Simulation summary

B4 ZnO, In-vacancy pair (In(Zn)–V(Zn)), charge 0, spin 1/2, about C1 symmetry, nucleus: Zn with 4 O at 1.96 to 1.98 Å, 4.8 Å from the atom with the most spin by HSE06 => eQV_zz/h (⁶⁷Zn) -2.59 MHz, electric field gradient asymmetry parameter 0.64, Voronoi spin population of the atom 0.001 electrons, p-orbital spin population in the atom's PAW sphere 0.001 electrons, atomic d spin population ρd (PAW sphere) 0.001 electrons